According to r2SCAN+rVV10, monoclinic Zr2Te3 [C2/m] has an interband ε2 (3 eV) of 8.5 and an interband ε2 (5 eV) of 8.7. According to DFT (r2SCAN), orthorhombic Sr3Pt3Sn [Cmcm] has an interband ε2 (3 eV) of 8.1 and an interband ε2 (5 eV) of 5.0.